{"formula": "(011̄2)-oriented Ba₃SrZn₂W₂O₁₂ surface", "sg": "R3m, no. 160", "xc": "DFT-r2SCAN", "surface formation energy [J/m²]": 0.99}
{"formula": "half-Heusler ScPtSb", "sg": "F-43m", "xc": "DFT-HSE06", "average volume per atom [Å³ per atom]": 21.2}
{"formula": "ZnSc6S4", "sg": "C2/m", "case": "spin-orbit: if heavy", "xc": "anisotropic Eliashberg theory in r2SCAN", "anisotropic Eliashberg Tc with the r2SCAN functional (incl. SOC correction, if any) [K]": 0.0}
{"formula": "(100)-oriented Nb₄NiGe surface", "sg": "P4/mcc, no. 124", "case": "no spin", "xc": "DFT-r2SCAN", "surface formation energy [J/m²]": 2.50}